ωB97X-D3(BJ) run on the gas-phase protolysis SnCl4 + H2O2 → Sn(OOH)Cl3 + HCl finished: Sn–Cl bond distance (reacting bond, first reactant) = 2.28 Å, Mayer bond order of the reacting Sn-Cl bond in the first reactant = 1.04, Sn partial charge in the first reactant (Hirshfeld scheme) = 0.56 e, d(H–O) of the reacting bond in the second reactant = 0.97 Å, Mayer bond order of the second reactant's reacting hydrogen–oxygen bond = 0.98